crystal & system & theory & remark & thermodynamic threshold (T = 0 K) [eV] \\
\hline
gas-phase dissociative ionization e⁻ + SiEtF2 → SiEtF⁺ + F + 2 e⁻ & - & r2SCAN-D4//ωB97X-D3(BJ) & not checked against measurements & 13.73 \\
reaction RhF$_5$(g) + e⁻ → RhF$_4$⁻(g) + F(g) & - & B2GP-PLYP-D3(BJ)//ωB97X-D3(BJ) & not checked against measurements & -3.36 \\
gas-phase dissociative electron attachment e⁻ + InHMe → InH + CH3⁻ & - & r2SCAN-D4//ωB97X-D3(BJ) & not checked against measurements & 1.24 \\
NCO⁻ + In DEA channel of gaseous In(NCO) & - & CCSD(T)//ωB97X-D3(BJ) & not checked against measurements & 0.61 \\
gas-phase dissociative ionization e⁻ + GaMe(iPr) → GaMe⁺ + iPr + 2 e⁻ & - & CCSD(T)//ωB97X-D3(BJ) & not checked against measurements & 8.92 \\
gas-phase ion-pair formation e⁻ + VMe2 → VMe⁺ + CH3⁻ + e⁻ & - & PBE0-D3(BJ)//ωB97X-D3(BJ) & not checked against measurements; a structure keeps a stray imaginary mode & 9.25 \\
dipolar dissociation (DD) channel e⁻ + Mo(CO)2(NO) → [NO]⁻ + [Mo(CO)2]⁺ + e⁻ (gas phase) & - & r2SCAN-D4//ωB97X-D3(BJ) & not checked against measurements & 10.20 \\
gas-phase dissociative electron attachment e⁻ + NiF(dmap) → Ni(dmap) + F⁻ & dmap: 1-dimethylamino-2-propoxo & B2GP-PLYP-D3(BJ)//ωB97X-D3(BJ) & not checked against measurements; spin-contaminated; an electronic state is unsure & 2.58 \\